Simulation summary

[r²SCAN] Mo (Im-3m), freestanding 0.73-nm-thick (111)-oriented thin film, 8 atomic layers, with 5.8 F atoms/nm² adsorbed in an ordered layer on the top face (remark: not checked against measurements): adsorption energy per F atom relative to ½ F2 (negative = bound, no ZPE) = -4.54 eV
[B2GP-PLYP-D3(BJ)//ωB97X-D3(BJ)] dissociative electron attachment to gas-phase TaF(OH) forming OH⁻ and TaF (remark: not checked against measurements; a ground state's spin is unsure; spin-contaminated): thermochemical threshold Eth(0 K) = 3.83 eV
[r2SCAN+rVV10] Si0.5Ge0.5(100) 2×1 with a single F bonded to each dimer atom, etch step H(g) → H (on its neighbour Si), with the surface's Ge-Si parted (the first reaction of H• near the Ge-Si dimer bond of (*Si)2(*SiF)GeF), at a site where one Si atom starts bonded to F at 1.59, Ge at 2.38, Ge at 2.39, Ge at 2.46 Å, 1.22 nm² cell (remark: its electronic state is in doubt; one random arrangement of the alloy): d_Si-H (new bond, product) = 1.49 Å
[ωB97M-V//ωB97X-D3(BJ)] the gas-phase dissociation SiMe2(NMe2)⁻ → SiMe(NMe2) + CH3⁻ (remark: not checked against measurements): dissociation energy at 0 K = 2.80 eV
[rev-vdW-DF2] cyclo[C(C(CH)(CH3))CCHC(CH3)(O)CHCH]_ad + O_ad → cyclo[C(C(C)(CH3))CCHC(CH3)(O)CHCH]_ad + OH_ad on the (10-11) surface of Ru (remark: this method missed its lab check): activation barrier with respect to the separately adsorbed reactants = 1.75 eV
[optB88-vdW//rev-vdW-DF2] elementary step *Ti(NH2)I3 → *Ti(HI)(NH)I2 on the N/Ti-terminated (100) surface of TiN (remark: the same calculation in rev-vdW-DF2 missed its lab check): forward activation barrier from the adsorbed reactant = 2.47 eV
[PBE0-D3(BJ)//ωB97X-D3(BJ)] gas-phase dissociative electron attachment e⁻ + Mo(NtBu)(NMe2) → Mo(NMe2) + NtBu⁻ (remark: not checked against measurements): thermochemical threshold Eth(0 K) = 4.36 eV
[rev-vdW-DF2] sublimation Zn2(C10H24N3O)2(Me)2(s) → Zn2(C10H24N3O)2(Me)2(g) (C10H24N3O has SMILES CN(C)CC([O-])(CN(C)C)CN(C)C), molecular crystal, space group P21/c, 2 formula units per primitive cell (remark: this method missed its lab check on differences between like compounds): ΔZPVE (solid → vapor) = -3.8 kJ mol⁻¹